Computed values

Within LDA, ordered Sc0.5In0.5N (space group C2/m) is found to have an electron effective mass m* of 0.44 m_e.

Within MS2, ordered AlP0.5As0.5 (space group R3m) is found to have an electron effective mass m* of 0.32 m_e.